Task: estimate the rev-vdW-DF2 result for SiCl₃OCH(CH₃)₂(a) → SiCl₂OCH(CH₃)₂(a) + Cl(a) on the Si-terminated (111) face of TiSi₂, Strukturbericht C54 (remark: not checked against measurements).
Answer: reaction energy at infinite separation of the adsorbed species -0.77 eV

Task: estimate the ωB97M-V//ωB97X-D3(BJ) result for the gas-phase abstraction Ir(MeCp)(cod) + CH3 → Ir(cyclo[CH2CH2CHCHCH2CHCHCH])(MeCp) + CH4 (cod: 1,5-cyclooctadiene) (remark: this method missed its lab check on activation energies).
Answer: activation enthalpy at 298 K relative to the separated reactants on the doublet surface 36.9 kJ mol⁻¹

Task: estimate the LAK on r²SCAN geometries result for the 3C polytype of SiC (F-43m) with tin substituting for 3.7% of the silicon at a dopant density of 1.8×10²¹ cm⁻³ (periodic charge-neutral doping, pristine r2SCAN lattice constants, SOC not included) (remark: not checked against measurements).
Answer: valence band edge shift due to doping (lowest split component) -0.512 eV, weight of the lowest split VBM level in the spectral function 11 %, dopant-induced energy shift of the second-lowest-lying state split from the valence-band edge 0.074 eV and spectral weight of the second-lowest VBM-derived level 86 %

Task: estimate the PBE0-D3(BJ)//ωB97X-D3(BJ) result for the gas-phase dissociative electron attachment e⁻ + CF2Br2 → CF2Br + Br⁻ (remark: not checked against measurements).
Answer: E_th (thermochemical, 0 K) -0.60 eV